First-principles data

Compound; System; Method; Remark; Density of atomic contacts across the interface between film-side Zr and electrode-side W [per nm²]; Minimum distance between Zr in the film and W in the electrode [Å]; Average Zr(film)–W(electrode) bond length [Å]
shorted metal-ferroelectric-metal structure of Pca2_1 ZrO₂(001) with W(110) as top and bottom electrodes; 8 cation planes thick, bcc W strained to fit the film, abrupt single-domain model, polarization counted from cubic fluorite, with 1/2 O added and 1/2 H added for each outermost cation at its top interface, polarized away from the top interface, at the interface that the polarization points away from; r2SCAN+rVV10; not checked against measurements; 25.0; 3.17; 3.63